Calculated properties

Within PBEsol, CaZnMn4Se8 in F-43m (remark: not the ground state) is found to have a heat of formation of -0.53 eV atom⁻¹.
Within PET-MAD-S 1.6 (machine-learned potential), WVS4 in C2/m (remark: doubtful: it includes the strain energy of another functional's geometry) is found to have a heat of formation of -0.98 eV atom⁻¹.
Within PBE, CoSn2 in I4/mcm is found to have a heat of formation of -0.05 eV atom⁻¹.
Within RPBE, MgCo6Si6 in P6/mmm (remark: doubtful: it includes the strain energy of another functional's geometry) is found to have a heat of formation of -0.41 eV atom⁻¹.
Hg3SnS4 in Cmmm was studied in PBEsol, where its heat of formation equals -0.22 eV atom⁻¹.
Within PW91, TiSi2-type titanium digermanide (remark: doubtful: it includes the strain energy of another functional's geometry) is found to have a heat of formation of -0.41 eV atom⁻¹.
Sc3AlN4 in P2/c was studied in r2SCAN, where its heat of formation equals -1.94 eV atom⁻¹.
ordered PtS0.25Se1.75 in Pm was studied in r2SCAN+D3(BJ), where its heat of formation equals -0.45 eV atom⁻¹.
Within LAK, GeBiSbTe4 in R3m (remark: doubtful: it includes the strain energy of another functional's geometry) is found to have a heat of formation of -0.02 eV atom⁻¹.
Fe2MoNi2 in C2/m was studied in PBEsol (remark: doubtful: it includes the strain energy of another functional's geometry), where its heat of formation equals 0.08 eV atom⁻¹.
ordered Zr0.5Ti0.5Si2 in C2/m was studied in PET-OMat-S (machine-learned potential), where its heat of formation equals -0.58 eV atom⁻¹.
Si10C8SnGe in P1 was studied in PBE, where its heat of formation equals 0.24 eV atom⁻¹.